| Formula | Space group | Method | Remark | Highest zone-center phonon [cm⁻¹] |
|---|---|---|---|---|
| BeHgSi2P4 | I-4 | r2SCAN meta-GGA | without LO-TO splitting | 524 |